optB88-vdW//rev-vdW-DF2 run on the reaction CCCHCC* → CHCC* + C2* on Al/Rh-terminated RhAl(110) (remark: the same calculation in rev-vdW-DF2 missed its lab check) finished: activation barrier from the adsorbed reactant = 1.87 eV
r2SCAN+rVV10//rev-vdW-DF2 run on transfer of the cyclic CH2CHCHCHCHCH ligand from adsorbed Ru(cyclo[CH2CHCHCHCHCH])(CO)3 to the Ru(10-15) surface, giving Ru(CO)3* and cyclo[CH2CHCHCHCHCH]* (remark: the same calculation in rev-vdW-DF2 missed its lab check) finished: activation barrier from the adsorbed reactant = 0.37 eV
optB88-vdW//rev-vdW-DF2 run on the reaction CO2* → CO* + O* on Mo(110) precovered with 5.3 C per nm², 1.12 nm² cell (remark: the same calculation in rev-vdW-DF2 missed its lab check on clean surfaces' barriers; the surface itself rearranges; the layer has a lower arrangement that the search missed) finished: activation barrier from the adsorbed reactant = 0.50 eV
optB88-vdW//rev-vdW-DF2 run on dissociation of adsorbed TiHI3 into adsorbed TiI3 and an adsorbed H atom on Al-terminated γ-TiAl(110) (remark: the same calculation in rev-vdW-DF2 missed its lab check) finished: activation barrier from the adsorbed reactant = 0.32 eV
optB88-vdW//rev-vdW-DF2 run on dissociation step Mo(NH)Cl2(ad) → MoCl2(ad) + NH(ad) on β-Mo2N(001) with mixed Mo/N termination (remark: the same calculation in rev-vdW-DF2 missed its lab check) finished: activation barrier from the adsorbed reactant = 0.95 eV
rev-vdW-DF2 run on the reaction cyclo[C(CH2CH3)(Si)CHCHCHCH]* → (EtCp)* + Si* on Si-terminated IrSi(011) (axes b < a < c) (remark: this method missed its lab check) finished: activation barrier from the adsorbed reactant = 0.47 eV
optB88-vdW//rev-vdW-DF2 run on the reaction Rh(cod)(Cp)* → Rh(cod)* + (Cp)* on Rh(111), cod: 1,5-cyclooctadiene (remark: the same calculation in rev-vdW-DF2 missed its lab check; the path may rise further; only an estimate, as no saddle converged) finished: activation barrier from the adsorbed reactant = 0.40 eV, energy of the transition state relative to the gas-phase reactant = -1.11 eV
r2SCAN+rVV10//rev-vdW-DF2 run on the reaction SiFI2* → SiI2* + F* on Si-terminated hexagonal MoSi2(10-11) (remark: the same calculation in rev-vdW-DF2 missed its lab check; an adsorbate has partly split) finished: activation barrier from the adsorbed reactant = 0.77 eV
r2SCAN+rVV10//rev-vdW-DF2 run on loss of one Cl atom from adsorbed AlClI3 to the Al/Ir-terminated IrAl(110) surface, leaving AlI3* and Cl* (remark: the same calculation in rev-vdW-DF2 missed its lab check; a bond is so stretched that an adsorbate may be little more than its pieces; the path may rise further; the barrier may be far too high, as the path may not begin at the reactant's lowest pose; only an estimate, as no saddle converged) finished: activation barrier from the adsorbed reactant = 1.54 eV
rev-vdW-DF2 run on reaction Al(dmap)(CH3)* → Al(CH3)* + dmap* on Al-terminated θ-CuAl2(001), dmap: 1-dimethylamino-2-propoxide (remark: this method missed its lab check; the surface itself rearranges) finished: activation barrier from the adsorbed reactant = 0.88 eV
RPBE//rev-vdW-DF2 run on reaction RhCp(CO)2* → RhCp(CO)* + CO* on Si-terminated MnP-type RhSi(011) (axes b < a < c) (remark: the barrier may be too low, as DFT didn't follow the whole path) finished: activation barrier from the adsorbed reactant = 0.48 eV, energy of the transition state relative to the gas-phase reactant = 0.02 eV
optB88-vdW//rev-vdW-DF2 run on reaction Ru(PF3)* → Ru* + PF3* on Ru/Si-terminated CsCl-type RuSi(110) (remark: the same calculation in rev-vdW-DF2 missed its lab check; the saddle has no imaginary mode on a rigid slab; the surface itself rearranges; an earlier saddle may be higher) finished: activation barrier from the adsorbed reactant = 0.91 eV